First-principles data

DFT-r2SCAN predicts that orthorhombic PdNi2AgSn2 [Cmmm] ((100)-plane biaxial strain: +0.8%) has a longest Pd–X distance (X = first-shell neighbor) of 2.714 angstrom and an out-of-plane strain ε⊥ for the (100) orientation of -0.934 %.
DFT-r2SCAN gives tetragonal Nb4CuIn [I422] an electronic density of states near the Fermi level (within about 0.2 eV) of 0.796 states/eV per atom.
DFT-r2SCAN gives rhombohedral Pb4SnSTe4 [R-3m] (remark: without LO-TO splitting) a highest optical phonon frequency at Γ of 184 cm-1.
rev-vdW-DF2 gives triclinic SnC2N2Te2 [P-1] (remark: doubtful: it includes the strain energy of another functional's geometry) an E_f of 0.4 eV/atom.
DFT-PBEsol predicts that cubic Rb2HgSe [Fm-3m] has a stiffness matrix element C44 of 13.35 GPa, a Poisson's ratio (Voigt–Reuss–Hill average) of 0.265, a polycrystalline longitudinal sound velocity of 2.379 km s⁻¹, a speed of sound (shear waves, polycrystal) of 1.346 km s⁻¹ and a Debye temperature from elastic constants of 138.0 K.
DFT-HSE06 predicts that hexagonal IrCu2 [P-62m] has an E_f of 0.2 eV/atom.
HSE12 predicts that tetragonal Rb2HgF5 [P4/mmm] has an electronic density of states near the Fermi level (within about 0.2 eV) of 0.471 states/eV per atom, a stiffness matrix element C11 of 23.58 GPa, a stiffness matrix element C12 of 8.47 GPa, a stiffness matrix element C13 of 8.80 GPa, a stiffness matrix element C33 of 68.97 GPa and a stiffness matrix element C44 of -1.34 GPa.
GW (G₀W₀@r2SCAN) predicts that triclinic ZnTlAlSe3Te [P1] has a calculated band gap Eg of 1.5 eV.
DFT-r2SCAN gives rhombohedral Na5CuSb2 [R-3m] a lowest q = 0 optical phonon frequency ν_opt (minus sign if imaginary) of 39.34 cm-1, a lattice thermal conductivity at 300 K, averaged over x, y and z of 0.684 W/m·K, a lattice thermal conductivity perpendicular to the c axis at 300 K of 0.631 W/m·K and a direction-averaged lattice contribution to the thermal conductivity at 300 K with every element isotopically pure of 0.684 W/m·K.
SCAN predicts that trigonal SrBi2O6 [P-31m] (at 9 GPa) has a calculated minimum direct band gap of 2.211 eV.
vdW-DF3-opt2 predicts that BeMg3Se4 [I-42m] has a conduction-band effective mass of 0.19 m_e.
DFT (LDA) predicts that monoclinic Ti2NbGeSi5 [C2] has an E_f of -0.6 eV/atom.
vdW-DF3-opt1 gives tetragonal ordered Sn0.5Ge0.5As [I-42d] an E_f of 0.1 eV/atom.
DFT-PBEsol gives SrBiAgSe3 [Cmcm] a conduction-band effective mass of 0.25 m_e.
DFT-r2SCAN predicts that trigonal BaMg5P4 [P-3m1] (ε_[1-100] = +1.5%, uniaxial) (remark: without LO-TO splitting) has a highest optical phonon frequency at Γ of 358 cm-1.
DFT-PBEsol predicts that orthorhombic ordered W0.5Mo0.5Pt [Pmm2] has a calculated band gap Eg of 0.0 eV.
optB88-vdW+SOC gives monoclinic VF2Cl2 [P2/c] a net magnetic moment μ of 0.2 μB/atom.
DFT-PBEsol predicts that Zr4CdGa [I422] (+1% uniaxial strain along [110]) has a lowest q = 0 optical phonon frequency ν_opt (minus sign if imaginary) of 87.01 cm-1.
MACE-MPA-0 (machine-learned potential) predicts that cubic PtAg3 [Pm-3m] (ε_[001] = +1%, uniaxial) (remark: without LO-TO splitting) has a highest optical phonon frequency at Γ of 161 cm-1.
BEEF-vdW gives NbAu4 [C2/m] an electronic density of states near the Fermi level (within about 0.4 eV) of 0.832 states/eV per atom.
DFT-HSE06 predicts that SrPtBi2 [Cmmm] has a K0 of 51 GPa.
HSE03 predicts that cubic Mo6GaSi [Pm-3] has a V/N of 15 Å³ per atom.
HISS predicts that monoclinic Ti2Zr2N3 [C2/m] (at the lattice parameters of Ti2V2N3) has an electronic density of states near the Fermi level (within about 0.2 eV) of 0.283 states/eV per atom.
DFT-PBEsol gives rhombohedral Ta2Mo3Ni [R-3m] a stiffness matrix element C33 of 405.9 GPa, a stiffness matrix element C44 of 62.78 GPa, a highest Γ-point phonon frequency of the simulation cell of 356.2 cm-1, a Poisson's ratio (Voigt–Reuss–Hill average) of 0.358, a polycrystalline longitudinal sound velocity of 5.255 km s⁻¹ and a speed of sound (shear waves, polycrystal) of 2.474 km s⁻¹.
PET-OMat-S (machine-learned potential) gives tetragonal Hf2Zr3TaCu2 [I4mm] a speed of sound (shear waves, polycrystal) of 2.320 km s⁻¹ and a Debye temperature from elastic constants of 286.5 K.
DFT-r2SCAN predicts that tetragonal Cu2AlBSe4 [I-4] has a directional harmonic mean hole mass ⟨1/mh*⟩⁻¹ of 0.496 m_e.
MACE-MPA-0 (machine-learned potential) predicts that Gd3ScS [Pm-3m] has a V/N of 30 Å³ per atom.
DFT-HSE06 gives spinel zinc gallate [Fd-3m] (ε_[110] = -1.5%, uniaxial) a lowest q = 0 optical phonon frequency ν_opt (minus sign if imaginary) of 131.1 cm-1.
SOGGA gives tetragonal YSc2InN4 [P4/mmm] (remark: without LO-TO splitting) a highest optical phonon frequency at Γ of 521 cm-1.
HISS gives rhombohedral LaPdCuZn [R3m] (biaxially strained by -3.6% in the (11-20) plane, cell otherwise fixed) an electronic density of states near the Fermi level (within about 0.2 eV) of 0.435 states/eV per atom, a ⟨vF⟩ of 6.366 10⁵ m/s, a total energy per atom referenced to zero strain of 30.57 meV atom⁻¹ and a ⟨σ∥⟩ (tension positive) of -7.206 GPa.
PET-MAD-S 1.6 (machine-learned potential) gives orthorhombic VWP2 [Imm2] a G_VRH of 111.3 GPa, a Young's modulus E in the Hill approximation of 281.7 GPa, a Poisson's ratio (Voigt–Reuss–Hill average) of 0.265, a polycrystalline longitudinal sound velocity of 6.275 km s⁻¹, a speed of sound (shear waves, polycrystal) of 3.547 km s⁻¹ and a Debye temperature from elastic constants of 488.2 K.
DFT-HSE06 predicts that tetragonal AuSn [I4/mmm] has a calculated band gap Eg of 0.0 eV. In the lab, AuSn (B8_1, P63/mmc) shows a band gap of 0 eV (a metal, no gap).